Calculated properties

HSE06 on r²SCAN geometries run on In-Ga-Zn oxide (amorphous, 1:3:2 metal atomic ratio), Ga atom (bonded to 4 O; 3.59 Å from the defect) at interstitial H (charge +1; as a hydroxyl; nearest metals Zn at 2.2 Å, Zn at 2.4 Å, Ga at 2.4 Å, Zn at 2.5 Å and Zn at 2.5 Å) (remark: such values missed their lab check; a learned potential made the glass) finished: ⁷¹Ga quadrupolar coupling constant C_Q = -13.9 MHz